Simulation summary

orthorhombic NH4LiBeF4 in Pna21
functional: DFT (r2SCAN)
elastic constant (C44): 14.8 GPa
elastic constant (C55): 14.8 GPa
elastic constant (C66): 20.6 GPa

orthorhombic LiMnP3O9 in P212121
functional: r²SCAN+U and HSE06
elastic constant (C11): 132 GPa
elastic constant (C12): 59.6 GPa
elastic constant (C13): 50.1 GPa
elastic constant (C22): 141 GPa
elastic constant (C23): 37.6 GPa
elastic constant (C33): 141 GPa

orthorhombic SrZn2Ti2O7 in Imm2
functional: DFT (r2SCAN)
elastic constant (C11): 194 GPa
elastic constant (C12): 140 GPa
elastic constant (C13): 83.3 GPa
elastic constant (C22): 174 GPa
elastic constant (C23): 97.6 GPa
elastic constant (C33): 116 GPa

B2S2O9 in C2
functional: r²SCAN+rVV10 and r²SCAN
elastic constant (C46): -11.9 GPa

orthorhombic CdZnO2 in Cmc21
functional: DFT (r2SCAN)
elastic constant (C11): 223 GPa
elastic constant (C12): 82.4 GPa
elastic constant (C13): 106 GPa
elastic constant (C22): 165 GPa
elastic constant (C23): 128 GPa
elastic constant (C33): 224 GPa

BaCaAuSb in F-43m
functional: r²SCAN+rVV10 and r²SCAN
elastic constant (C11): 84.2 GPa
elastic constant (C12): 21.8 GPa
elastic constant (C44): 7.9 GPa

orthorhombic dirubidium trisulfide in Cmc21
functional: r²SCAN+rVV10 and r²SCAN
elastic constant (C44): 9.0 GPa
elastic constant (C55): 12.8 GPa
elastic constant (C66): 13.9 GPa

hexagonal Ca4Mn3O3(BO3)3(CO3) in P63
functional: r²SCAN+U and HSE06
elastic constant (C11): 198 GPa
elastic constant (C12): 78.4 GPa
elastic constant (C13): 68.5 GPa
elastic constant (C33): 197 GPa
elastic constant (C44): 66.8 GPa

pseudocubic cadmium indium selenide
functional: r²SCAN+rVV10 and r²SCAN
elastic constant (C11): 51.7 GPa
elastic constant (C12): 36.5 GPa
elastic constant (C13): 28.1 GPa
elastic constant (C33): 46.6 GPa
elastic constant (C44): 22.9 GPa
elastic constant (C66): 30.5 GPa

cubic trithorium tetraphosphide in I-43d
functional: DFT (r2SCAN)
elastic constant (C11): 195 GPa
elastic constant (C12): 68.6 GPa
elastic constant (C44): 58.4 GPa

4H-plumbous iodide
functional: r²SCAN+rVV10 and r²SCAN
elastic constant (C11): 26.1 GPa
elastic constant (C12): 10.7 GPa
elastic constant (C13): 9.3 GPa
elastic constant (C33): 19.3 GPa
elastic constant (C44): 6.3 GPa

NiRhTeO6 in P42nm
functional: PBEsol+U
elastic constant (C11): 251 GPa
elastic constant (C12): 186 GPa
elastic constant (C13): 143 GPa
elastic constant (C33): 420 GPa
elastic constant (C44): 86.9 GPa
elastic constant (C66): 190 GPa